| formula | case | theory | remark | result |
|---|---|---|---|---|
| CH3C(CH2)NC(CH3)NCCH3* on the Ni-terminated δ-Ni2Si(100) surface (axes b < a < c) | - | optB88-vdW//rev-vdW-DF2 | the same calculation in rev-vdW-DF2 missed its lab check | ΔEf (vs. CH4(g), NH3(g), H2(g)) 6.44 eV |
| SiCl adlayer on the Si/Ti-terminated C54-TiSi2(131) surface (a < b < c) | 1.11 nm² of surface per periodic cell | rev-vdW-DF2 | at best metastable in rev-vdW-DF2 | work function at a coverage of 0.9 per nm² 4.71 eV; average QTAIM (Bader) charge per adsorbate at 0.9 nm⁻² -0.42 e; work function at a coverage of 10.9 per nm² 5.55 eV; average QTAIM (Bader) charge per adsorbate at 10.9 nm⁻² -0.15 e |
| a-Si3N4 with 4.3 NH2/nm² and 4.3 NH/nm² | Hf(NO3)4 adsorbed on a full inhibitor layer of acetylacetone (enol) (bound by Hacac + NH2* → C5H7O2* + NH3; 3.4 per nm²), surface cell area 1.16 nm², p = 10 Pa | transition-state theory on r2SCAN+rVV10 | not checked against measurements; one patch of a glass that a learned potential made; the slab has a lower form; with estimated vibrations | lg θeq for molecular adsorption at 250 °C, with no reactions considered -1.3 |
| splitting of Ti(NH)I3* into TiI3* + NH* on the mixed nitrogen/titanium-terminated TiN(100) surface | - | RPBE//rev-vdW-DF2 | - | transition-state energy relative to the adsorbed reactant 2.54 eV |